First-principles data

r2SCAN with semicore states gives a Ga atom (bonded to 4 O at 1.83 to 1.91 Å) in amorphous In-Ga-Zn oxide (In:Ga:Zn = 1:4:1) (defect-free, quenched sample 5) (remark: such values missed their lab check; a learned potential made the glass; the sign means little, as η is near 1) a ⁷¹Ga quadrupolar coupling constant C_Q of 16.9 MHz.
RPBE ΔSCF on r2SCAN+rVV10 geometries predicts that a surface Ru atom (bonded to 9 Ru, and to 2 C and 2 Co of the adsorbate; 0.2 Å above the adsorbate-free surface's top heavy atom) beside intact adsorbed dicobalt hexacarbonyl tert-butylacetylene on bare Ru(0001) (coverage 0.63 per nm²) (remark: its lab check passed, but had no case like this; partly dissociated, with a bond stretched by over 18%) has a Ru 3d5/2 core-level binding energy (CLBE, Fermi-level reference, aligned to one measured peak) of 279.87 eV and a Ru 3d5/2 chemical shift referenced to the substrate's own Ru 3d5/2 line of -0.13 eV.
DD-r2SCAN predicts that the v_Si-Li_i associate in diamond cubic Si (Fd-3m, no. 227) (in its lowest form at each charge) (remark: the spin is unsure) has an algebraically smallest eigenvalue of Pij, the elastic dipole tensor, in the +1 charge state with EF at the valence-band edge (positive if the crystal expands) of -2.7 eV, a middle of the three eigenvalues of the elastic dipole P, charge state q = +1, Fermi level pinned at the VBM, P > 0 for expansion of 7.2 eV and an elastic dipole tensor, max. principal value (q = +1, EF at VBM, > 0 for expansion) of 7.2 eV.
TASK on r2SCAN geometries predicts that 4H-SiC (P63mc) with V on 2.78% of the C sites (1.3×10²¹ cm⁻³) (periodic array of neutral dopants, site beside 4 Si (hexagonal), at the undoped r2SCAN lattice, site symmetry m, no spin-orbit coupling) (remark: not checked against measurements; another form is close in energy, and other methods may prefer it) has a calculated mean energy of the second-lowest minority-spin V d level in the gap (above the valence band edge) of 1.99 eV, a calculated bottom of the second-lowest minority-spin V d level in the gap (above the valence band edge) of 1.91 eV, a calculated top of the second-lowest minority-spin V d level in the gap (above the valence band edge) of 2.04 eV, a filling of the second-lowest minority-spin V d level in the gap of 100 % and a share on V of the second-lowest minority-spin V d level in the gap of 60 %.